DFT results

| Crystal | Space group | Case | Method | Remark | ΔE_f [eV] |
|---|---|---|---|---|---|
| potassium manganese chloride K4MnCl6 | Im-3m, No. 229 | neutral vacancy on the Mn sublattice, 44-atom host supercell, chemical potentials taken from the elemental phases | r2SCAN+rVV10 | - | 4.8 |
| ordered Hg0.2Zn0.8S0.4Te0.6 | R3m, No. 160 | neutral Te on the Hg site, 40-atom host supercell, chemical potentials taken from the elemental phases | DFT-HSE06 | doubtful: it includes the strain energy of another functional's geometry | 2.3 |
| ordered Mo0.5W0.5STe | P-6m2, No. 187 | neutral S on the Te site, 24-atom host supercell, chemical potentials taken from the elemental phases | r2SCAN+rVV10 | doubtful: it includes the strain energy of another functional's geometry | -1.5 |
| Pt5SSe8Te | P3m1 | neutral Se vacancy (site 8 of 8), 45-atom cell, from the pure elements | r2SCAN+D3(BJ) | - | 1.6 |
| ordered LaIr2As0.5P1.5 | P-4m2, No. 115 | neutral native Ir interstitial, 30-atom host supercell, chemical potentials taken from the elemental phases | r2SCAN+D3(BJ)-ATM | doubtful: the cell, or its vacuum, may be too small for this result | 2.9 |
| Au6In2Sn intermetallic | C2/m, No. 12 | neutral In on the Au site (next to 5 Au, 4 In and 1 Sn), 27-atom host supercell, chemical potentials taken from the elemental phases | DFT-r2SCAN | doubtful: it includes the strain energy of another functional's geometry | 0.2 |
| lead tin oxide PbSnO3 | C2/c, No. 15 | neutral Pb on the Sn site (site 1 of 2), 40-atom host supercell, chemical potentials taken from the elemental phases | DFT-r2SCAN | - | 2.8 |
| cesium lead bismuth chloride CsPbBiCl6 | P312, No. 149 | neutral native Cs interstitial, 27-atom host supercell, chemical potentials taken from the elemental phases | DFT-PBEsol | doubtful | -0.9 |
| CdGeLi2S4 | Pmn21, No. 31 | neutral vacancy on the Cd sublattice, 32-atom host supercell, chemical potentials taken from the elemental phases | DFT (LDA) | doubtful: it includes the strain energy of another functional's geometry | 4.6 |
| Ti3TaRu2 intermetallic | P4/mmm, No. 123 | neutral vacancy on the Ti sublattice (8-fold site), 24-atom host supercell, chemical potentials taken from the elemental phases | DFT-HSE06 | doubtful: it includes the strain energy of another functional's geometry | 4.6 |
| HSe2V | - | neutral vacancy on the vanadium sublattice in a sheet, 48-atom host supercell, chemical potentials taken from the elemental phases | DFT (LDA) | doubtful: it includes the strain energy of another functional's geometry | 6.6 |
| lithium ruthenium bismuth oxide LiRuBi2O6 | P21/c, No. 14 | neutral Bi on the Li site, 40-atom host supercell, chemical potentials taken from the elemental phases | MACE-MPA-0+D3(BJ) (machine-learned potential) | not the ground state | 2.5 |
| Sc5Co2Te | Fmmm | neutral Te-on-Co antisite, 32-atom cell, from the pure elements | SCAN | doubtful: it includes the strain energy of another functional's geometry | -1.2 |
| Bi3Ge4InTe10 | Pm, No. 6 | neutral vacancy on the Ge sublattice (site 2 of 4), 36-atom host supercell, chemical potentials taken from the elemental phases | rVV10 | - | 1.1 |
| HfZr3Al2C2 | P3m1 | neutral C interstitial, 32-atom cell, from the pure elements | optB88-vdW | doubtful: it includes the strain energy of another functional's geometry | 0.7 |
| cadmium tin telluride CdSn5Te6 | C2/m, No. 12 | neutral native Cd interstitial, 36-atom host supercell, chemical potentials taken from the elemental phases | DFT-PBEsol | doubtful | 1.4 |
| RhAu2Zn3 intermetallic | P4/mmm, No. 123 | neutral Au on the Rh site, 24-atom host supercell, chemical potentials taken from the elemental phases | DFT-PBEsol | - | 0.5 |
| copper nickel tin antimonide CuNi3Sn2Sb | Cm, No. 8 | neutral Ni on the Sn site (6-fold site), 35-atom host supercell, chemical potentials taken from the elemental phases | PET-OMat-S (machine-learned potential) | - | 1.5 |
| ordered PtSSe0.5Te0.5 | Cm, No. 8 | neutral Se on the Te site (site 2 of 2), 36-atom host supercell, chemical potentials taken from the elemental phases | N12 | doubtful: it includes the strain energy of another functional's geometry | -0.1 |
| RuNi6Zn intermetallic | P4/mmm, No. 123 | neutral vacancy on the Ni sublattice (next to 8 Ni and 4 Zn), 32-atom host supercell, chemical potentials taken from the elemental phases | DFT-r2SCAN | doubtful: the cells may be in different spin or electronic states, so their differences needn't come from the stated change | 1.2 |
| Pb6SSe3Te2 | C2/m, No. 12 | neutral Se on the Pb site (site 2 of 2), 36-atom host supercell, chemical potentials taken from the elemental phases | MACE-MPA-0 (machine-learned potential) | - | 1.7 |
| ZrPdAg | P63/mmc | neutral Ag-on-Pd antisite, 36-atom cell, from the pure elements | DFT-HSE06 | doubtful: it includes the strain energy of another functional's geometry | 1.7 |
| SrRuCoAs2 | I-4m2 | neutral Ru-on-Co antisite, 25-atom cell, from the pure elements | DFT-r2SCAN | - | -0.4 |
| barium calcium bismuth bromide BaCaBiBr | R-3m, No. 166 | neutral Br on the Bi site, 32-atom host supercell, chemical potentials taken from the elemental phases | r2SCAN+D3(BJ)-ATM | - | 0.8 |
| V3Mn2Al2 intermetallic | R-3m, No. 166 | neutral Mn on the Al site, 28-atom host supercell, chemical potentials taken from the elemental phases | DFT-r2SCAN | doubtful: the cells may be in different spin or electronic states, so their differences needn't come from the stated change | 0.6 |
| GaAl3Sb4 | Pmm2 | neutral Ga-on-Al antisite (site 1 of 2), 32-atom cell, from the pure elements | DFT-HSE06 | doubtful: it includes the strain energy of another functional's geometry | 0.1 |
| TiCo4Al3 intermetallic | I4/mmm, No. 139 | neutral Co on the Al site (site 2 of 2), 32-atom host supercell, chemical potentials taken from the elemental phases | DFT-r2SCAN | - | 1.2 |
| hafnium niobium aluminum carbide Hf4Nb2Al3C3 | C2/c, No. 15 | neutral H interstitial defect, 24-atom host supercell, chemical potentials taken from the elemental phases | DFT-r2SCAN | - | -0.5 |
| Ta4W3 intermetallic | I4/mmm, No. 139 | neutral vacancy on the W sublattice (next to 8 Ta), in the tungsten-rich limit, using a cell of 35 atoms | DFT-HSE06 | doubtful: it includes the strain energy of another functional's geometry | 3.0 |
| Mn7Fe | Fm-3m | neutral Mn vacancy (next to 2 Fe and 10 Mn), 32-atom cell, Fe-rich | DFT-r2SCAN | doubtful | 1.8 |
| MgLa14Bi intermetallic | P4/mmm, No. 123 | neutral vacancy on the La sublattice (site 3 of 5), 32-atom host supercell, chemical potentials taken from the elemental phases | MACE-MPA-0 (machine-learned potential) | - | 1.1 |
| CaBiO3 | C2/c | neutral Bi vacancy (site 1 of 2), 40-atom cell, from the pure elements | AM05 | doubtful: it includes the strain energy of another functional's geometry | 5.3 |